BaHgO₂ in P6₃/mmc
functional: LAK
ΔHf: -1.77 eV atom⁻¹

Y2PtP in Amm2
functional: HSE06
ΔHf: -1.52 eV atom⁻¹

SnTiSiGeO₇ in P1
functional: MACE-MPA-0 (machine-learned potential)
ΔHf: -2.37 eV atom⁻¹

Sn₃Ge₃SiC in Pm
functional: PBEsol
remark: doubtful: this method may have relaxed the cell to another structure than the given one
ΔHf: 0.41 eV atom⁻¹

In₃GaAl₂Sb₆ in Cm
functional: AM05
remark: doubtful: it includes the strain energy of another functional's geometry
ΔHf: -0.09 eV atom⁻¹

CaCuRuGe₂ in I4̄m2
functional: HSE06
remark: doubtful: it includes the strain energy of another functional's geometry
ΔHf: -0.41 eV atom⁻¹

PdAuIn₄ in P4/mmm
functional: LDA
remark: doubtful: it includes the strain energy of another functional's geometry
ΔHf: -0.36 eV atom⁻¹

HgCd₄STe₄ in R3m
functional: r2SCAN+D3(BJ)
ΔHf: -0.49 eV atom⁻¹

Ti₂MoAl₃ in Cmmm
functional: PBEsol
ΔHf: -0.35 eV atom⁻¹

Hf₂PdGa in Fm3̄m
functional: PET-MAD-S 1.6 (machine-learned potential)
ΔHf: -0.45 eV atom⁻¹

CaZn₃O₄ in P4̄3m
functional: PBEsol
ΔHf: -1.78 eV atom⁻¹

BiSb₃Te₄I₄ in P3m1
functional: r2SCAN+D3(BJ)
ΔHf: -0.42 eV atom⁻¹

Zn2Al in I4/mmm
functional: RPA@r2SCAN
ΔHf: 0.07 eV atom⁻¹

YAu₄In in Cmmm
functional: PET-OMat-S (machine-learned potential)
ΔHf: -0.55 eV atom⁻¹

Ti₂VSn in P4/mmm
functional: PET-OMat-S (machine-learned potential)
ΔHf: -0.22 eV atom⁻¹

Ba3La in Cmmm
functional: PBEsol
ΔHf: 0.13 eV atom⁻¹